{"compound": "Pt9AuCu2", "space_group": "P4/mmm", "system": "neutral Pt vacancy (site 2 of 4), 48-atom cell", "method": "HISS", "N(E) within ~0.4 eV of EF [states/eV per atom]": 0.553}
{"compound": "cubic Pd-In compound Pd3In", "space_group": "Pm-3m, #221", "system": "bismuth on the palladium site, 1 of 24 replaced", "method": "HSE06", "N(E) within ~0.4 eV of EF [states/eV per atom]": 0.282}
{"compound": "hexagonal Sc-Rh-In compound Sc3Rh2In3(10-10) surface", "space_group": "P-62m, #189", "system": "12.8 Å thick film", "method": "PBEsol", "remark": "doubtful", "N(E) within ~0.2 eV of EF [states/eV per atom]": 0.638}
{"compound": "tetragonal V-Ga compound VGa3(100) surface", "space_group": "I4/mmm, #139", "system": "5.5 Å thick film", "method": "HSE06", "remark": "doubtful: the cell may not be fully relaxed", "net spin moment [μB per atom]": 0.5}